Computed values

crystal & system & method & Bader charge of the reacting W atom at the transition state [e] & Bader charge of the reacting C atom at the transition state [e] & Bader charge of the reacting H atom at the transition state [e] \\
\hline
W(110) + (2×1)-O(3-fold hollow) at θ = 1/2 & reaction aniline → C6H6N* + H* (by C-H scission, on the surface's metal atoms), 1.13 nm² cell & r2SCAN+rVV10 & 0.64 & -0.22 & -0.13 \\